Computed values

With HSE06-D3(BJ)//r²SCAN+rVV10, we obtain for the reaction O-W(NtBu)2(NMe2)* + H2 → O-WH(NtBu)2* + HNMe2 (co-reactant's ligand exchange; following O-H* + W(NtBu)2(NMe2)2 → O-W(NtBu)2(NMe2)* + HNMe2; the grafted W is bonded to one O of the surface) on α-cristobalite SiO2(101) surface with 4.9 single silanol groups/nm² (simulation box cross-sectional area: 1.63 nm2) (remark: not checked against measurements) an energy change on reactant adsorption (adsorbed minus separated) of -0.11 eV, a ΔE_rxn (separated reactants → separated products) of 0.81 eV, a reaction energy at the best site found, after byproduct desorption and relative to the separated reactants of 0.77 eV, a reaction energy from isolated reactants to adsorbed products (before desorption) of -0.39 eV and a ΔE_des (gaseous product) of 1.19 eV.